DFT results

r²SCAN predicts that K2MgZnP2 (Ibam) has a hole effective mass along the c axis of 0.47 mₑ, an effective hole mass parallel to a of 0.51 mₑ and a hole effective mass along the b axis of 15 mₑ.
r2SCAN+rVV10 predicts that (NS2)(AsF6) (C2/m) has a hole effective mass along the b axis of 1.9 mₑ and a hole effective mass at 3° from the a* axis of 2.2 mₑ.
r2SCAN+U gives RbMnPaO5 (Cc) a mh at 10° to [001] of 4.2 mₑ, a hole effective mass along the b axis of 7.6 mₑ and a hole effective mass at 10° from the a* axis of 7.9 mₑ.
r2SCAN+rVV10 gives C4H6N3NaO6 (P2_1/c) a hole effective mass along the b axis of 19 mₑ and a hole effective mass along the c axis of 22 mₑ.